Calculated properties

## NiSeO4 (space group Cmcm)
r2SCAN results
density: 4.82 g/cm^3
E_hull (compound itself excluded from the hull): -47 meV per atom
crystal binding energy relative to isolated atoms: 3.97 eV atom⁻¹
observed: density = 4.808 g/cm³ (NiSO4 type, 298 K, X-ray density, X-ray powder diffraction)

## LuRhPdSn (space group F-43m)
r2SCAN results
density: 11.63 g/cm^3
E_hull (compound itself excluded from the hull): 31 meV per atom
crystal binding energy relative to isolated atoms: 5.13 eV atom⁻¹
DOS at E_F: 0.55 per eV per atom